compound	space group	case	theory	remark	result
atomic O adsorbed on diamond(111), with one H on each top C atom	-	θ = 1.14 nm⁻²	rev-vdW-DF2//r2SCAN+rVV10	not checked against measurements; the gap nearly closes, so it's sensitive to the cell and method; at best metastable, as a reacted form is lower in r2SCAN+rVV10	adsorption energy (negative if bound) -0.64 eV; adsorption energy with respect to 1/2 O2(g) 2.44 eV
gaseous Ru(allyl)I(CO)2	-	name: (allyl)dicarbonyliodoruthenium	ωB97X-D3(BJ)	-	Ru partial atomic charge (Hirshfeld) 0.34 e; net Hirshfeld charge on the allyl ligand -0.02 e; I partial atomic charge (Hirshfeld) -0.31 e; lowest sum of C and O Hirshfeld charges within one carbonyl ligand -0.02 e; max. signed Hirshfeld charge on one CO ligand 0.00 e
first transition state for Ge-Si bond cleavage by F⁻ in the SiGe cluster model Ge(SiH3)(OH)2-SiH3 in water	-	3 further explicit waters, etchant at 1 mol/L, associative path; at this point: Ge-F forms	B3LYP-D4/C-PCM	-	Ge-Si bond distance (bond to the leaving group) 2.404 Å; imag. freq. (abs. value) 49 1/cm; Ge···F distance for the bond being formed 2.732 Å; attack angle relative to the bond to the leaving group 87 degrees
solution-phase equilibrium [BF2(OH)2]⁻ ⇄ [BOF2(OH)]²⁻ + H⁺ (solvent: water)	-	-	ωB97M-V/SMD//B3LYP-D4 with 12 explicit outer waters plus a DLPNO-CCSD(T) correction found without them	the same calculation in ωB97M-V/SMD missed its lab check; the method's mean absolute error on like measurements is 1.9 log units	acidity constant pK_a at 25 °C 18.9
Pca2₁ HfO2 with Y on 12.5% and Ta on 12.5% of the cation sites	-	0 GPa, one Hf24Y4Ta4O64 quasirandom supercell, spatially uniform +P to −P switching, cross-plane oxygen motion through Pbcm	r2SCAN meta-GGA	the same calculation in r2SCAN+rVV10 missed its lab check; real films switch at far lower fields	intrinsic E_c from the steepest slope of the path (forward) 18.0 MV/cm; backward intrinsic coercive field (maximum-slope estimate from the switching path) 18.5 MV/cm
monoclinic Ca5Pd2	C2/c, no. 15	r²SCAN geometry, b < c < a setting	r2SCAN + SOC	-	resistivity × mean free path (constant MFP, based on direction-averaged conductivity) 26.9 ×10⁻¹⁶ Ω m²
4H-SiC	P63mc	interstitial Si, 4H polytype, charge +4	r2SCAN meta-GGA	such values missed their lab check	average change in carbon 1s binding energy from its perfect-crystal value for 4 atoms 1.8 Å from the defect center (initial-state approximation) 3.15 eV; average change in carbon 1s binding energy from its perfect-crystal value for 5 atoms 3.6 Å from the defect center (initial-state approximation) 1.53 eV
hexagonal zinc sulphide	P63mc, no. 186	I_2 stacking fault on (0001)	LDA on r2SCAN geometries	-	fault energy per unit area -18.0 mJ/m²
clean monoclinic HfO2(-111)	-	ordered monolayer of the carboxylic acid C12H24O2 (R-COOH → RCOO* + H*, R = undecyl, H* on a surface anion), coverage 2.29 molecules nm⁻², 1 per surface cell	r2SCAN+rVV10 on rev-vdW-DF2 geometries	not checked against measurements	reaction energy per molecule relative to the uncoated surface and gas-phase molecules (negative = favorable) -3.61 eV
wurtzite GaN doped with 8.33% Lu on the cation sites	-	(0001) thin film under 0% biaxial strain, one quasirandom Ga44Lu4N48 supercell	DFT-LDA	the same calculation in r2SCAN+rVV10 missed its lab check	high-frequency dielectric constant perpendicular to the c axis 5.83; high-frequency dielectric constant parallel to the c axis 6.00
amorphous SiO2 with 4.1 OH per nm²	-	reaction O-[C4H12NSi]* + Hf(NO3)4 → O-Hf(NO3)3* + [C4H12NSi]NO3 at a full inhibitor layer of bis(dimethylamino)dimethylsilane (bound by SiMe2(NMe2)2 + H* → SiC4H12N* + C2H7N; 2.1 per nm²), 1.45 nm² cell, gas at 10 Pa	transition-state theory on HSE06-D3(BJ)//r2SCAN+rVV10	not checked against measurements; one patch of a glass that a learned potential made; the slab has a lower form; with estimated vibrations	log10(k/s⁻¹) from the adsorbed state at 250 °C -14.4
an isolated pair of neutral Kr and In atoms	-	lowest electronic state found, spin-unrestricted	scalar-relativistic CCSD(T)	unlike r2SCAN's	2M_S at R = 0.6 Å 1; 2M_S at R = 0.7 Å 1
amorphous In-Ga oxide (In:Ga = 1:2)	-	O atom (bonded to 1 In and 2 Ga; 3.76 Å from the defect) at interstitial H (charge +1; as a hydroxyl; nearest metals Ga at 2.3 Å, In at 2.5 Å, In at 2.5 Å, Ga at 2.7 Å and Ga at 2.9 Å)	r2SCAN meta-GGA	not checked against measurements; a learned potential made the glass; without the cell's charged background, about 0.2 eV higher per unit of positive charge; with the core hole its sign may differ	O 1s binding energy shift in the initial-state approximation, relative to the O mean in the pristine film 0.36 eV; initial-state O 1s core-level binding energy shift relative to the same atom in the defect-free structure -0.02 eV
AlH2Cl on the (111) surface of iridium	-	-	rev-vdW-DF2	this method missed its lab check on binding energies; a bond is so stretched that an adsorbate may be little more than its pieces	Gibbs adsorption energy within the harmonic approximation at 200 °C and 10 Pa -2.83 eV; Gibbs adsorption energy within the harmonic approximation at 300 °C and 10 Pa -2.58 eV; Gibbs adsorption energy within the harmonic approximation at 400 °C and 10 Pa -2.33 eV
gas-phase ion-pair formation e⁻ + IrMeCl3 → IrCl3⁻ + CH3⁺ + e⁻	-	-	ωB97M-V//ωB97X-D3(BJ)	not checked against measurements; a ground state's spin is unsure	thermochemical threshold at 0 K 8.42 eV
ZnO (P63mc) at a doping level of 1.2×10²¹ cm⁻³ (2.78% substitution of Zn by Hf)	-	periodically doped with neutral impurities, r2SCAN cell parameters from before doping, excluding SOC	TASK on r2SCAN geometries	not checked against measurements	E_F − E_C (undoped host with the same number of electrons in jellium) 1.641 eV